Computed values

HSE06 hybrid DFT predicts that the NbYN₂ (010) surface [Pnma, #62] (8.1 Å thick film) (remark: doubtful: it includes the strain energy of another functional's geometry) has a surface energy γ of 2.1 J/m^2. r2SCAN meta-GGA gives the (110) surface of PdCuZnAl [F-43m] (6.3 Å film) a surface energy γ of 1.4 J/m^2. SevenNet-0 (machine-learned potential) predicts that the CuCa₂O₃ (100) surface [Immm, #71] (8.1 Å thick film) has a surface energy γ of 1.3 J/m^2. PET-MAD-S 1.6 (machine-learned potential) predicts that the AgAuSb (110) surface [F4̄3m, #216] (4.5 Å thick film) has a surface energy γ of 0.6 J/m^2. GAM gives the GaLiK₂As₂ (110) surface [Cmce, #64] (14.4 Å thick film) (remark: doubtful: it includes the strain energy of another functional's geometry) a surface energy γ of 0.3 J/m^2. DFT (PBEsol) predicts that the Al₂In₃AsSb₄ (100) surface [C2, #5] (9.9 Å thick film) has a surface energy γ of 0.6 J/m^2. r2SCAN+SOC predicts that the CuAsSe (100) surface [Pnma, #62] (5.8 Å thick film) (remark: doubtful: it includes the strain energy of another functional's geometry) has a surface energy γ of 0.4 J/m^2. r2SCAN meta-GGA predicts that the HfGe₂ (0001) surface [P6₂22, #180] (11.6 Å thick film) has a surface energy γ of 1.7 J/m^2. HISS predicts that the Bi₄Sc₅Se (110) surface [I4/mmm, #139] (11.7 Å thick film) (remark: doubtful: it includes the strain energy of another functional's geometry) has a surface energy γ of 0.4 J/m^2. r2SCAN meta-GGA gives the InWO₄ (010) surface [P2₁/c, #14] (7.2 Å thick film) a surface energy γ of 1.0 J/m^2. r2SCAN meta-GGA predicts that the GaInYN₃ (001) surface [P2₁, #4] (10.6 Å thick film) has a surface energy γ of 1.5 J/m^2. r2SCAN meta-GGA gives the Co₃Cr (0001) surface [P6₃/mmc, #194] (3.9 Å thick film) (remark: doubtful: it includes the strain energy of another functional's geometry) a surface energy γ of 2.3 J/m^2. r2SCAN+D3(BJ) gives the RhLiRb₂H₆ (112̄0) surface [P3̄m1, #164] (5.9 Å thick film) a surface energy γ of 0.4 J/m^2. SOGGA predicts that the (11-20) surface of Zr4CuC2N [R-3m] (4.9 Å film) (remark: doubtful: it includes the strain energy of another functional's geometry) has a surface energy γ of 2.7 J/m^2. OFR2 gives the Ni₅Ta (100) surface [C2/m, #12] (15.2 Å thick film) (remark: doubtful: it includes the strain energy of another functional's geometry) a surface energy γ of 2.6 J/m^2. DFT (PBEsol) gives the (110) surface of Cr3CAs [Cmcm] (8.4 Å film) (remark: not the ground state; doubtful) a surface energy γ of 2.1 J/m^2. HSEsol predicts that the (100) surface of Y4N3 [I4/mmm] (7.3 Å film) (remark: doubtful: it includes the strain energy of another functional's geometry) has a surface energy γ of 1.1 J/m^2. HSE06 hybrid DFT predicts that the AlW₄Ta₅ (110) surface [P4/mmm, #123] (4.6 Å thick film) (remark: doubtful: it includes the strain energy of another functional's geometry) has a surface energy γ of 3.0 J/m^2. vdW-DF-cx predicts that the (110) surface of ScNiSn [F-43m] (8.6 Å film) (remark: doubtful: it includes the strain energy of another functional's geometry) has a surface energy γ of 1.5 J/m^2. r2SCAN meta-GGA gives the VNb₂ZrN₄ (100) surface [Imm2, #44] (7.4 Å thick film) a surface energy γ of 2.6 J/m^2. EAM (force field) gives the PtTa₈ (001) surface [Fmmm, #69] (20.5 Å thick film) a surface energy γ of 2.1 J/m^2. PET-OMat-S (machine-learned potential) predicts that the (100) surface of FeCoNi3 [I4mm] (6.1 Å film) has a surface energy γ of 2.4 J/m^2. vdW-DF2 predicts that the PbSr₃Te₄ (110) surface [P4/mmm, #123] (13.1 Å thick film) (remark: doubtful: it includes the strain energy of another functional's geometry) has a surface energy γ of 0.3 J/m^2. DFT (PBEsol) predicts that the Fe₂MnB (100) surface [I4̄, #82] (8.3 Å thick film) (remark: doubtful) has a surface energy γ of 3.3 J/m^2.